Calculated properties

Formula & Space group & System & Method & Remark & Surface energy [J/m²] \\
\hline
Ag$_{3}$Au$_{4}$In$_{2}$ & C2/m, #12 & (001) surface plane, film thickness 8.4 Å & PBEsol & - & 1.12 \\
FeAlGe & P4/nmm & (001) surface, 10.9 Å film & rev-vdW-DF2 & doubtful: it includes the strain energy of another functional's geometry & 1.59 \\
L12 NbRh$_{3}$ & - & (111) surface plane, film thickness 11.1 Å & SevenNet-l3i5 (machine-learned potential) & - & 1.69 \\
Nb$_{4}$RuTa$_{5}$ & P4/mmm, #123 & (101) surface plane, film thickness 9.5 Å & HSE06 & doubtful: it includes the strain energy of another functional's geometry & 2.75 \\
InLu$_{2}$Ni$_{2}$ & P4/mbm, #127 & (100) surface plane, film thickness 10.8 Å & SevenNet-0 (machine-learned potential) & - & 1.16 \\
RhNiZn2 & Fm-3m & (110) surface, 6.2 Å film & BLYP & doubtful: it includes the strain energy of another functional's geometry & 1.34 \\
MnP-type PtSi & - & (110) surface plane, film thickness 7.6 Å & HISS & doubtful: it includes the strain energy of another functional's geometry & 1.64 \\
F$_{4}$MgPd & Cmmm, #65 & (010) surface plane, film thickness 10.0 Å & r2SCAN & - & 0.32 \\